Simulation summary

formula  symmetry  case  method  remark  result
OH-terminated α-cristobalite SiO2(101) with 4.9 single Si-OH groups per nm²  -  those unreacted O-H bonds that were held in place (4 per cell) around the step Hf-O-H* + SiMe3(NMe2) → Hf-O-SiMe3* + HNMe2 (earlier: HfCl4 binds at O-H and loses Cl as HCl, then H2O replaces the grafted group's Cl with OH, releasing HCl (three times)), A_cell = 1.6 nm²  finite-field PBEsol  not checked against measurements; another conformer than in r2SCAN+rVV10; the product may have lower forms; each bond is taken as a local mode  total infrared stretching intensity after the reaction step, polarised perpendicular to the surface 292 km/mol
3C-SiC  F-43m  P on Si's site next to a vacancy of Si, 3C polytype, charge -1, spin 1, about Cs symmetry, nucleus: Si with 4 C at 1.82 to 1.92 Å, 1.82 Å from the atom with the most spin, mean of 2 alike  DFT-HSE06  the isotropic part lacks core polarization  ²⁹Si isotropic hyperfine coupling constant 12.4 MHz; anisotropic part b of the silicon-29 hyperfine interaction (where A∥ = a + 2b) -0.46 MHz
reactant complex of the gas-phase reaction Al(CH3CH(CH3)O)(CH3)2 + Si(NH2)(OSiH3)3 → Al(CH3CH(CH3)O)(CH3)(NH2) + Si(CH3)(OSiH3)3  -  singlet; second reactant: a molecular model of an amino group on oxide; surface modeled: silicon oxynitride  ωB97M-V//ωB97X-D3(BJ)  not checked against measurements  enthalpy relative to the separated reactants at 298 K -113.6 kJ mol⁻¹
BeTe  F-43m  in tension along [100], other stresses relaxed  DFT-r2SCAN  -  effective elastic modulus of the slowest sound wave at tensile strain ε = 25% 6.5 GPa; effective elastic modulus of the slowest sound wave at tensile strain ε = 27.5% 5.2 GPa
clean (110) surface of InAs  -  reaction WF6 → WF5* + F* (dissociative adsorption), lateral cell area of 1.57 nm²  transition-state theory on r²SCAN+rVV10  this method missed its lab check on barriers  log10(k/s⁻¹) from the adsorbed state at 300 °C 4.7; log10(k/s⁻¹) from the adsorbed state at 400 °C 5.9
amorphous gallium-zinc oxide (1:2 Ga:Zn)  -  O atom (of a hydroxyl; neighbours Zn at 2.04 Å (which has 4 O), Zn at 2.05 Å (4 O), Zn at 2.12 Å (4 O); H at 0.979 Å; 0.98 Å from the defect) at interstitial H (charge +1; as a hydroxyl; nearest metals Zn at 2.3 Å, Zn at 2.4 Å, Ga at 2.5 Å, Zn at 2.5 Å and Zn at 2.5 Å)  HSE06 ΔSCF on r²SCAN geometries  a learned potential made the glass; without the cell's charged background, about 0.2 eV higher per unit of positive charge  ΔBE(O 1s) relative to the O mean in the defect-free film 1.67 eV
bare W(110) slab  -  Ga atom (bonded to 3 C, and to 3 W of the surface) of intact adsorbed GaEt3, θ = 0.88 nm⁻²  PBEsol ΔSCF on r²SCAN+rVV10 geometries  not checked against measurements; at best metastable, as a reacted form is lower  ΔBE(Ga 2p3/2) + Φ(adsorbate-free surface), relative to Ga coordinated to 3 C in gaseous GaEt3 -1.81 eV
amorphous indium-zinc oxide (1:1 In:Zn)  -  hydroxyl's O at interstitial H (charge +1)  r²SCAN with half a core hole  such values missed their lab check; a learned potential made the glass; some sites aren't minima in HSE06; some sites include a lasting rearrangement of the glass  change in centroid energy of an atom's O K-edge absorption on introducing the defect, average of 28 sites 1.48 eV; change in centroid energy of an atom's O K-edge absorption on introducing the defect, lowest of 28 sites 1.10 eV; defect-induced shift of the O K-edge XAS centroid for the same atom (highest of 28 sites) 2.10 eV; O K-edge NEXAFS centroid shift scatter (1σ, N = 28 sites) 0.24 eV; ⟨ΔE_centroid⟩ (O K-edge XAS, same atom with defect minus without, mean over the 9 sites bonded to 2 In and 1 Zn) 1.44 eV; per-atom defect-induced shift of the O K-edge centroid, averaged over the 8 O sites coordinated by 3 In 1.63 eV